{"formula": "WF6 adsorbed on bare Ge(100), with buckled dimers (p(2×2))", "case": "coverage 0.78 per nm², intact", "xc": "RPA@PBEsol//r2SCAN+rVV10", "remark": "not checked against measurements; partly dissociated, with a bond stretched by over 18%", "energy of adsorption, negative when adsorption is favorable [eV]": -0.61}
{"formula": "O3 on unpassivated GaAs(110)", "case": "coverage 0.74 per nm², intact", "xc": "RPBE-D3//r2SCAN+rVV10", "remark": "the same calculation in r2SCAN+rVV10 missed its lab check; at best metastable, as a reacted form is lower in r2SCAN+rVV10; a bond of the surface opens", "energy of adsorption, negative when adsorption is favorable [eV]": -1.82}
{"formula": "MoO2 adsorbed on Mo(111)", "xc": "rev-vdW-DF2", "remark": "this method missed its lab check", "E_ad (negative = bound) [eV]": -7.38, "formation energy, ΔE_form, using solid Mo, H2O gas and H2 gas as references [eV]": -3.11}
{"formula": "W(NtBu)2(NMe2)2 adsorbed on Ru(0001), with a quarter layer of O in hcp hollows (2×2)", "case": "coverage 0.57 per nm², intact", "xc": "vdW-DF2", "remark": "not checked against measurements", "energy of adsorption, negative when adsorption is favorable [eV]": -1.28}
{"formula": "AlMe2(OiPr) adsorbed on bare bixbyite In2O3(111)", "case": "coverage 0.56 per nm², intact", "xc": "ωB97M-V//r2SCAN+rVV10", "remark": "not checked against measurements; counts from the monomer, though the vapour can be largely dimers; at best metastable, as a reacted form is lower in r2SCAN+rVV10", "energy of adsorption, negative when adsorption is favorable [eV]": -3.30}
{"formula": "H2O precursor or reactant on an unpassivated α-Al2O3(0001) surface", "case": "coverage 0.73 per nm², intact", "xc": "r2SCAN+rVV10", "energy of adsorption, negative when adsorption is favorable [eV]": -1.43}
{"formula": "Pt(MeCp)Me3 adsorbed on Si(110), with one H on each top Si atom", "case": "coverage 0.80 per nm², intact", "xc": "r2SCAN+rVV10", "remark": "not checked against measurements", "energy of adsorption, negative when adsorption is favorable [eV]": -0.48}
{"formula": "Hf(NMe2)4 adsorbed on W(110), with half a layer of O in threefold hollows (2×1)", "case": "coverage 0.88 per nm², intact", "xc": "rev-vdW-DF2", "remark": "not checked against measurements; partly dissociated, with a bond stretched by over 18%; at best metastable, as a reacted form is lower in r2SCAN+rVV10", "energy of adsorption, negative when adsorption is favorable [eV]": -2.48}
{"formula": "HCOOH on C(100)-(2×1):H with one H per dimer carbon", "case": "coverage 0.99 per nm², intact", "xc": "RPBE-D3//r2SCAN+rVV10", "remark": "not checked against measurements", "energy of adsorption, negative when adsorption is favorable [eV]": -0.25}
{"formula": "SiMe3(NMe2) adsorbed on bare anatase TiO2(101)", "case": "coverage 0.86 per nm², intact", "xc": "rev-vdW-DF2//r2SCAN+rVV10", "remark": "not checked against measurements", "energy of adsorption, negative when adsorption is favorable [eV]": -1.02}
{"formula": "AlH3(N(CH3)3) adsorbed on Rh(111) precovered with 6.0 Cl per nm²", "case": "1.01 nm² cell", "xc": "r2SCAN+rVV10//rev-vdW-DF2", "remark": "the same calculation in rev-vdW-DF2 missed its lab check on clean surfaces; an adsorbed state may be short-lived; it may split as it lands; the slab's lower magnetic state isn't used", "E_ad (negative = bound) [eV]": -4.02, "ΔE_ads relative to the clean surface (positive = weaker adsorption) [eV]": 0.62}
{"formula": "atomic N adsorbed on fluorinated monoclinic HfO2(001), with 7.6 bridging F per nm²", "case": "coverage 0.95 per nm²", "xc": "ωB97M-V//r2SCAN+rVV10", "remark": "not checked against measurements; one of several forms of this termination; the surface is metastable, as it has a lower form; a bond of the surface opens", "energy of adsorption, negative when adsorption is favorable [eV]": -1.39, "ΔE_ads relative to ½ N2(g) [eV]": 3.62}